First-principles data

r2SCAN+rVV10 predicts that the (121) surface of Zr15Ag2Hg2Sn (space group P42/m) has an E_surf of 2.12 J/m^2. DFT (r2SCAN) predicts that Y2(CN2)3 (space group C2/m, no. 12) has a K_0 of 66 GPa. DFT (r2SCAN) predicts that Nd28C2O41 (space group P-1) has a heat of formation of -3.46 eV per atom. DFT (r2SCAN) gives NaSr3LaTi5O15 (space group I-42m, no. 121) a magnetic moment of 0.00 μ_B/atom.